Calculated properties

When the etch step SOCl2(g) → Cl (on 1 Mg) + SOCl (on 2 Mg and 1 O), with the surface's Mg-O parted (SOCl2 breaking its S-Cl bond) on clean MgO(100) surface (1.41 nm² slab model) is calculated with r2SCAN+rVV10, the position of the slab's highest filled level prior to reaction, with the vacuum level set to zero is -5.46 eV, the LUMO level of the slab before the etch step (E_vac = 0) is -1.39 eV and the change in outward dipole moment per cell from the initial surface to the transition state is -1.07 e Å.

We ran r2SCAN+rVV10 on the band of the bend of NH bonded to three Ga (the lower in wavenumber of 2 such; one mode per cell) at the reacting site before the step N-H* + HfCl4 → N-HfCl3* + HCl on GaN(10-10) fully covered with Ga–NH₂ and N–H groups (one adsorbate per top-layer Ga or N) (A_cell = 1.0 nm²) and found that its harmonic normal-mode frequency is 992 cm-1 and its harmonic vibrational frequency upon H-to-D isotopic substitution is 756 cm-1.

We ran DFT-r2SCAN on a Ga atom (bonded to 4 O; 2.42 Å from the defect) at interstitial H (charge +1; as a hydroxyl; nearest metals Ga at 2.4 Å, In at 2.6 Å, In at 2.6 Å, In at 2.7 Å and In at 2.9 Å) in amorphous In-Ga mixed oxide with a molar In-to-Ga ratio of 1:1 (remark: not checked against measurements; a learned potential made the glass; without the cell's charged background, about 0.2 eV higher per unit of positive charge; with the core hole its sign may differ) and found that its Ga 1s XPS binding energy shift (initial-state approximation) referenced to the mean of all Ga sites in the defect-free film is 0.14 eV and its initial-state Ga 1s core-level binding energy shift relative to the same atom in the defect-free structure is 0.27 eV.

When an ordered monolayer of the carboxylic acid C9H18O2 (R-COOH → RCOO* + H*, R = octyl, H* on a surface anion) on bare wurtzite ZnO(10-10) (4.47 molecules per nm², 3 per cell) is calculated with r2SCAN+rVV10 on rev-vdW-DF2 geometries (remark: this kind of calculation missed its lab check; such changes were mostly too negative), the coating-induced vacuum level shift without band bending is -0.60 eV.

When Fe_Si in CoSi₂ (space group Fm-3m, #225) (chemical-potential range limited by precipitation of the pure elements or by vacancies forming spontaneously, without other compounds as competing phases) is calculated with PBEsol on r2SCAN geometries (remark: not checked against measurements), the solution energy of Fe under Co-rich conditions, relative to bulk Fe is 0.23 eV and the solution energy of Fe under Si-rich conditions, relative to bulk Fe is 1.10 eV.

We ran DFT-PBEsol on the band of the antisymmetric Hf-O stretch of O bonded to four Hf (mixed with the antisymmetric Hf-O stretch of O bonded to three Hf; one mode per cell) at the reacting site after the step HfCl4 → HfCl3* + Cl* on bare (-111) surface of monoclinic HfO₂ (A_cell = 1.3 nm²) (remark: not checked against measurements; the product may have lower forms; less sure, as it couples to atoms that were held; rough, from few k-points) and found that its sum of the two in-plane components of the infrared intensity per cell is 430 km/mol.

When Si_Al in corundum (Al₂O₃) (total spin moment of 1 μB in the 0 charge state and 0 μB in the -1 charge state, with a metastable structure in the 0 charge state) is calculated with DFT-r2SCAN (remark: it has rearranged away from the named sites; one charge is never the lowest (negative U); such values missed their lab check), the energy released on relaxing charge state 0 from the equilibrium geometry of charge state -1 to its own is 1.94 eV, the Huang–Rhys S of the final charge state 0 after a vertical transition at the geometry of charge state -1 is 30, the effective phonon energy ħΩ in charge state 0, along the 0/-1 configuration coordinate is 59 meV, the energy released on relaxing charge state -1 from the equilibrium geometry of charge state 0 to its own is 1.96 eV, the Huang–Rhys S of the final charge state -1 after a vertical transition at the geometry of charge state 0 is 26 and the effective phonon energy ħΩ in charge state -1, along the 0/-1 configuration coordinate is 69 meV.

We ran optB86b-vdW on r2SCAN geometries on Bi on Al's site in NiAl (space group Pm-3m) (remark: not checked against measurements) and found that its Bi impurity formation energy, referenced to bulk Bi and bulk Al is 3.41 eV.

We ran r2SCAN ΔSCF on HSE06 geometries on a Hf atom (bonded to 6 O at 1.92 to 2.23 Å; 3.0 Å from the defect's centre; 5.9 Å into the amorphous HfO2 from the other interface) at interstitial H (charge +1; 4.7 Å into the amorphous HfO2 from the interface) in a stack of a-HfO₂/a-Al₂O₃ stack (remark: atoms' shifts narrowly missed their lab check; one small model of the interface; the frozen core made Hf's shifts 21% too large in test molecules) and found that its change in the same atom's Hf 4f binding energy on introducing the defect is 0.15 eV.

We ran transition-state theory on HSE06-D3(BJ)//r2SCAN+rVV10 with a CCSD(T) cluster correction on the reaction O-H* + SnCl4 → O-SnCl3* + HCl (first ligand exchange) on α-cristobalite SiO₂(101) with a single-silanol density of 4.9 nm⁻² (lateral cell size 1.63 nm²) (remark: r2SCAN+rVV10 missed its lab check on barriers) and found that its log10 of the reaction rate per free site (s⁻¹) from the gas phase at 1 Torr and 100 °C is -3.7, its log10 of the reaction rate per free site (s⁻¹) from the gas phase at 1 Torr and 200 °C is -2.9, its log10 of the reaction rate per free site (s⁻¹) from the gas phase at 1 Torr and 300 °C is -2.3, its log10 of the reaction rate per free site (s⁻¹) from the gas phase at 1 Torr and 400 °C is -1.9, its log10(kf/s⁻¹) at 100 °C starting from the adsorbed pre-reaction complex is 0.3 and its log10(kf/s⁻¹) at 200 °C starting from the adsorbed pre-reaction complex is 2.8.

We ran ωB97X-D3(BJ) on an intermediate of the gas-phase silylation Pt(CH3)2(cod) + SiH2Cl2 → Pt(SiHCl2)(CH3)(cod) + CH4 (singlet, whose only reacting bonds are the old Pt-C and the new Pt-Si; cod: 1,5-cyclooctadiene) and found that its H–C separation for the bond created by the reaction is 2.46 Å and its Mayer bond order of the new H–C bond made by the reaction is 0.03.

When the vapor-phase conversion of Ni(CH₂CHCH₂)₂ and SiH₃N(CH₃)₂ into Ni(CH₂CHCH₂)(N(CH₃)₂) and SiH₃CH₂CHCH₂ via exchange of ligands is calculated with CCSD(T)//ωB97X-D3(BJ) (ωB97X-V for some structures) (remark: not checked against measurements; a large T1 diagnostic), the ΔrH(298 K) is 101.6 kJ/mol.

When a Si atom (in C4H12NSi; bonded to 2 H and N, and to Ge of the surface) of the adsorbed product of the step SiH2(NEt2)2 → SiH2(NEt2)* + NEt2* on clean Ge(100)-p(2×2) surface with asymmetric dimers (surface concentration Γ = 0.78 nm⁻²) is calculated with HSE06 ΔSCF on r2SCAN+rVV10 geometries (remark: its lab check passed, but had no case like this; the product may have lower forms), the binding energy Eb of the silicon 2p3/2 level with respect to the vacuum level of the surface without adsorbates (calibrated to one measured line) is 104.92 eV.

We ran PBEsol on rescaled r2SCAN geometries on the complex of substitutional Cu_Ir with off-centre O_Ir in Ir (space group Fm-3m, #225) (supercell size: 108 sites) (remark: the same calculation in r2SCAN missed its lab check on indium's pairs in Cu and Ag; may include binding to the vacancy beside O) and found that its binding energy of the lowest-energy configuration found (positive = attractive) is 0.221 eV.

We ran PBEsol ΔSCF on HSE06 geometries on a Si atom (bonded to 4 O at 1.59 to 1.68 Å; 2.3 Å from the defect's centre; 2.5 Å into the amorphous SiO2 from the interface) at interstitial H (charge +1; 2.8 Å into the amorphous SiO2 from the interface) in a stack of amorphous SiO2 on amorphous InGaZnO4 (model 2) (remark: atoms' shifts narrowly missed their lab check; one small model of the interface; the frozen core made Si's shifts 12% too large in test molecules) and found that its change in the same atom's Si 2p binding energy on introducing the defect is 1.42 eV, its Si 2p ΔBE, initial-state part (with defect minus without, same atom) is 1.33 eV and its Si 2p chemical shift due to final-state effects, relative to the same atom in the defect-free system is 0.09 eV.

We ran B3LYP-D4/C-PCM on the Ge-Ge bond scission of the Ge model cluster Ge(OH)₃-GeH₃ by F⁻ in the presence of NH₄⁺ in water (3 additional explicit water molecules, 1 M preassociated etchant, associative pathway) (remark: this method missed its lab check; ωB97M-V's barriers for Ge and SiGe are far above those from measured etch rates) and found that its Gibbs free energy rise ΔG (25 °C, between the two barrier-defining points of ωB97M-V) is 141.8 kJ/mol.

We ran HSE06 on r2SCAN+rVV10 geometries on polar orthorhombic (Pca21) HfO2 with La on 6.25% of the cation sites and compensating vacancies on 1.56% of the O sites (clamped to the polar phase's (001) plane at -2% biaxial strain, in its own lowest orientation, one quasi-random Hf30La2O63 cell) (remark: not checked against measurements) and found that its energy referenced to the polar Pca21 film is -33.1 meV per formula unit.

When the reaction Mo(CH2CHCH2)Cp(CO)2* → Mo(CH2CCH2)Cp(CO)2* + H* on Mo(321) precovered with 10.8 H per nm² (lateral cell area: 1.67 nm²) is calculated with r2SCAN+rVV10//rev-vdW-DF2 (remark: the same calculation in rev-vdW-DF2 missed its lab check on clean surfaces' barriers; the barrier may be too low, as DFT didn't follow the whole path), the energy of the activated complex relative to the reactant in the gas phase is -3.32 eV.

We ran DFT-r2SCAN on HfO₂ + 6.25 at.% Er (cation basis), orthorhombic Pbca, antipolar, with 1.56% of O sites empty to balance the dopant charge (epitaxially strained to the (111) plane of the polar phase at 0% biaxial strain, in its own lowest-energy orientation, single Hf₃₀Er₂O₆₃ SQS) (remark: not checked against measurements) and found that its shortest lattice parameter of the pseudocubic cell is 5.051 Å, its middle pseudocubic lattice parameter is 5.084 Å and its largest of the three pseudocubic cell lengths is 5.238 Å.

When TaCl5 adsorbed on fluorinated anatase TiO2(101), with 5.2 terminal F and 5.2 bridging F per nm² (coverage 0.86 per nm², intact) is calculated with ωB97M-V//r2SCAN+rVV10 (remark: not checked against measurements), the adsorbate binding energy Eb (more negative = stronger binding) is -0.71 eV.

We ran transition-state theory with Eckart tunneling on PW6B95-D3(BJ)//ωB97X-D3(BJ) on the gas-phase protolysis B(CH3)3 + CH3C(O)OH → B(CH3)2(OC(CH3)(O)) + CH4 (remark: the same calculation in ωB97M-V missed its lab check on rates) and found that its log10 of the high-pressure-limit rate constant (cm³ molecule⁻¹ s⁻¹) at 100 °C is -20.1, its log10 of the high-pressure-limit rate constant (cm³ molecule⁻¹ s⁻¹) at 200 °C is -19.2, its log10 of the high-pressure-limit rate constant (cm³ molecule⁻¹ s⁻¹) at 300 °C is -18.5 and its log10 of the high-pressure-limit rate constant (cm³ molecule⁻¹ s⁻¹) at 400 °C is -17.9.

We ran r2SCAN+rVV10 on the reaction NH2* + H* → NH* + H2(g) (elimination from an adsorbed fragment; the group's H leaves with the other site's H) at two bonded surface atoms (Al-NH2 and N-H) on otherwise unpassivated AlN(10-10) surface (lateral cell area of 1.23 nm²) (remark: not checked against measurements; other bonds change too; the initial surface has a lower form; the path's product lies well above the lowest; the surface rearranged as it relaxed) and found that its ΔE to the non-interacting products (reaction energy) is 4.42 eV and its reaction energy, final state = products on the surface before desorption is 4.30 eV.

When Bi_C in cubic diamond (C) (charge 0, 1 unpaired e⁻, defect conc. 1E20/cm³) is calculated with PBEsol (partly with r2SCAN force constants) + T-matrix and Boltzmann transport (remark: the same calculation in r2SCAN missed its lab check; leaves out scattering by the defect's spin or reorientation; from a small supercell, whose images affect the defect strongly), the κ_lat(200 K) is 385 W/mK, the κ_lat(400 K) is 381 W/mK and the κ_lat(600 K) is 359 W/mK.

We ran rev-vdW-DF2//r2SCAN+rVV10 on the reaction Mg(C5H5)2(g) → MgC5H5* + C5H5* (dissociative adsorption; MgC5H5 goes to the N atom and C5H5 to the In atom) at two bonded surface atoms (bare In and bare N) on bare InN(10-10) surface (lateral cell area of 1.61 nm²) (remark: r2SCAN+rVV10 missed its lab check on barriers; a higher saddle may lie on the way; the saddle covers only a later part of the step; the saddle covers only part of the step; the saddle may be that of another motion) and found that its backward barrier from an intermediate is 0.11 eV.